Computed values

a mean-field microkinetic model on r2SCAN+rVV10//rev-vdW-DF2 (worse than guessing on published processes) gives the Ru(tmm)(CO)3/purge/HI/purge/H2/purge sequence for thermal ALD of Ru on Ru(0001) (doses: 10 Pa for 2 s then 100 Pa for 10 s then 100 Pa for 10 s, with 5 s purges, tmm: trimethylenemethane) (remark: this model missed its lab check; the model has no sink for the precursor's carbon, so any that stays limits growth; self-limited growth) a net GPC (Ru, 400 °C) of 3.6 atoms/nm².
a mean-field microkinetic model on r2SCAN+rVV10//rev-vdW-DF2 (worse than guessing on published processes) predicts that an AB-type thermal ALD cycle (A = RuH2(PF3)4, B = Si2H6) for RuSi on the Ru/Si termination of CsCl-type RuSi(110) (doses: 10 Pa for 2 s then 100 Pa for 10 s, with 5 s purges) (remark: this model missed its lab check; growth from the precursor alone may be false; no growth of RuSi; that may be false, as this functional puts deposition too far uphill) has a net GPC (Ru, 100 °C) of 0.00 atoms/nm² and a net GPC (Si, 100 °C) of 0.00 atoms/nm².